According to r²SCAN-L, AlB₅N₆ (P3m1, #156) (at 5 GPa) has a volume of 6.6 Å^3/atom.
At the DFT-PBEsol level, NbS₂ (P4₂/mnm, #136) (at 2.5 GPa) shows a volume of 19.4 Å^3/atom.
According to GFN1-xTB (tight binding), B3 BeTe has a volume of 21.4 Å^3/atom.
According to PBEsol+D3(BJ), InGaAlAs₃ (P3m1, #156) (+3% uniaxial strain parallel to [0001]) has a volume of 24.3 Å^3/atom.